Computed values

Crystal & Space group & Case & Method & Result \\
\hline
ordered ZnSe$_{0.2}$S$_{0.8}$ & #119 & - & r²SCAN & electron effective mass 0.19 electron masses \\
LuScO$_{3}$ (lutetium scandate) & #73 & (111)-oriented surface & band alignment in G0W0 (on r²SCAN's bands) & ionisation energy by G0W0 at the most stable face 7.61 eV; electron affinity by G0W0 1.30 eV \\